First-principles data

crystal; space group; functional; average DOS within approximately ±0.2 eV of the Fermi level [states/eV per atom]
LaRhPtSi2; P4/nmm; vdW-DF2; 0.475
Hf4NbN4; I4/m; PBEsol; 0.322